First-principles data

Compound, Space group, Case, Theory, Remark, Result
monoclinic Ba-Sr-Ca-Hg compound Ba2SrCa3Hg4, "Pm, #6", -, DFT-PBE, doubtful: it relaxed to a cell whose proportions differ from the given one's by over 8%, electronic DOS in a window of about ±0.4 eV centered on the Fermi energy 0.902 states/eV per atom; mixing energy relative to Sr3Ca3Hg4 and Ba3Ca3Hg4 in the Amm2 structure 4.598 meV per atom
hexagonal Be, "P63/mmc, #194", -, DFT-PBEsol, -, electronic DOS in a window of about ±0.4 eV centered on the Fermi energy 0.067 states/eV per atom
trigonal hafnium nickel antimonide (Hf6NiSb2), "P31m, #157", -, DFT-r2SCAN, -, electronic DOS in a window of about ±0.4 eV centered on the Fermi energy 0.562 states/eV per atom
monoclinic zirconium tantalum telluride (Zr3TaTe8), "P2/m, #10", -, PBE+D3(BJ), -, electronic DOS in a window of about ±0.4 eV centered on the Fermi energy 0.435 states/eV per atom
trigonal BC2Hf2Zr, "P3m1, #156", "substitutional tantalum impurity at the zirconium site, substituted fraction x = 1/4", DFT (LDA), -, electronic DOS in a window of about ±0.4 eV centered on the Fermi energy 0.247 states/eV per atom
orthorhombic Au-Cu-Ni-Sn compound Au3CuNi2Sn2, "Amm2, #38", "substitutional zinc impurity at the copper site, substituted fraction x = 1/4", DFT-PBEsol, -, electronic DOS in a window of about ±0.4 eV centered on the Fermi energy 0.484 states/eV per atom
hexagonal lithium gold phosphide (Li2AuP), "P63/mmc, #194", -, DFT-PBE, -, electronic DOS in a window of about ±0.4 eV centered on the Fermi energy 0.081 states/eV per atom
trigonal Ge3Sn, "P3m1, #156", "substitutional arsenic impurity at the germanium site (next to 1 Ge and 3 Sn), substituted fraction x = 1/27", BLYP, -, electronic DOS in a window of about ±0.4 eV centered on the Fermi energy 0.138 states/eV per atom
trigonal tungsten molybdenum chromium nitride (WMo2CrN4), "P-3m1, #164", "substitutional manganese impurity at the chromium site, substituted fraction x = 1/4", DFT-PBEsol, doubtful, electronic DOS in a window of about ±0.4 eV centered on the Fermi energy 0.517 states/eV per atom
AsCNb2 MAX phase, "P63/mmc, #194", "neutral arsenic vacancy, simulation box of 32 atoms", DFT-r2SCAN, -, electronic DOS in a window of about ±0.4 eV centered on the Fermi energy 0.379 states/eV per atom
tetragonal Al3Zr, -, -, DFT-PBE, -, electronic DOS in a window of about ±0.4 eV centered on the Fermi energy 0.268 states/eV per atom
Hf2Ti4C3N3, P1, "neutral C vacancy (site 3 of 3), 24-atom cell", DFT-PBEsol, -, electronic DOS in a window of about ±0.4 eV centered on the Fermi energy 0.332 states/eV per atom